First-principles data

formula  space group  case  theory  remark  result
Sc4AgZnGa2  R-3m  neutral scandium-on-gallium antisite defect (Sc_Ga), 32-atom host supercell, chemical potentials taken from the elemental phases  r²SCAN+SOC  doubtful: it includes the strain energy of another functional's geometry  formation energy 2.51 eV
CsAuSe3  C2/c  -  r²SCAN+rVV10  -  theoretical band gap 1.24 eV
Ru3CuAl2  P-3m1  (10-10)-oriented surface, film 14.5 angstroms in thickness  BEEF-vdW  -  work function 4.83 eV
Hf3TiS5Se3  -  sheet  r²SCAN  doubtful  theoretical widest gap near the Fermi level 0.751 eV; theoretical gap between filled and empty levels 0.751 eV
FeCoZn  -  (110) film, about 10 Å thick, with Ni for the outermost Co  HSE  -  density of states within about 0.2 eV of the Fermi level 0.218 states/eV per atom; spin polarisation near the Fermi level 26.81 %; largest spin moment on one atom 3.313 μB
ZrGeSSe3  Cmc2_1  nanosheet, 2L  r²SCAN  -  electron affinity 4.08 eV
La2PdAgGe2  P-6m2  neutral lanthanum monovacancy (V_La), 24-atom host supercell, chemical potentials taken from the elemental phases  HSE  doubtful: it includes the strain energy of another functional's geometry  formation energy 5.21 eV
Zr3Ni4Si4  Immm  neutral zirconium monovacancy (V_Zr) (12-fold site), 33 atoms per supercell  r²SCAN  -  density of states within about 0.4 eV of the Fermi level 0.486 states/eV per atom
YScSb2  Pmmn  -  r²SCAN  -  formation energy -1.26 eV per atom
ordered ZnS0.75Se0.25  P6_3mc  tellurium substituting for selenium (Te_Se), 1 of 6 replaced  PET-OMat-S (machine-learned potential)  -  substitution energy 0.86 eV
Fe5CoNi4  P4/mmm  -  r²SCAN  -  lattice constant a 2.511 Å; lattice constant c 17.77 Å; density 8.495 g/cm³; mean distance to the nearest neighbour 2.504 Å; shortest distance between two atoms 2.500 Å
Ni2Fe2CoPd2  Pm  -  EAM (force field)  -  volume 12.4 Å³ per atom
Au5Ag4  I4/mmm  Cu substituting for Au (next to 4 Ag and 8 Au), 1 in 15  r²SCAN  -  substitution energy 0.23 eV
AgIn5Sb  I4mm  (100)-oriented surface, film 8.2 angstroms in thickness  GGA-PBEsol  doubtful: the cells may differ in a second way, such as a distortion that only some of them made, so their differences needn't come from the stated change  density of states within about 0.2 eV of the Fermi level 0.490 states/eV per atom
WRuCu2Al6  Amm2  (010)-oriented surface, film 6.4 angstroms in thickness  HSE  -  work function 4.58 eV
Be2Ru  P6_3/mmc  -  DFT-LDA  -  density of states within about 0.4 eV of the Fermi level 0.634 states/eV per atom
Zr8NO3  C2/m  neutral Zr vacancy (site 2 of 3), 36-atom cell  HSE  -  density of states within about 0.4 eV of the Fermi level 0.356 states/eV per atom
Y5Ni2Bi  Fmmm  neutral nickel-on-yttrium antisite defect (Ni_Y) (14-fold site), 32 atoms per supercell  vdW-DF2  -  density of states within about 0.4 eV of the Fermi level 1.000 states/eV per atom
Fr2NaTlCl6  Fm-3m  neutral thallium-on-sodium antisite defect (Tl_Na), 40-atom host supercell, chemical potentials taken from the elemental phases  r²SCAN-L  doubtful: it includes the strain energy of another functional's geometry  formation energy 1.92 eV
PdCuZnAl  P4mm  (110)-oriented surface, film 10.7 angstroms in thickness  HISS  -  theoretical band gap 0.00 eV
MgBeCd2Te4  Cm  -  BLYP  doubtful: it includes the strain energy of another functional's geometry  formation energy -0.58 eV per atom
TiAg2Al  P4/mmm  (110) surface, 4.2 Å film  GGA-PBEsol  -  density of states within about 0.2 eV of the Fermi level 0.834 states/eV per atom; largest spin moment on one atom 0.980 μB
monoclinic V6C5  C2/m  -  GGA-PBEsol  -  formation energy -0.65 eV per atom
In2NP  P3m1  germanium substituting for indium (Ge_In) (site 2 of 6), 1 of 18 replaced  N12  doubtful: it includes the strain energy of another functional's geometry  substitution energy -0.53 eV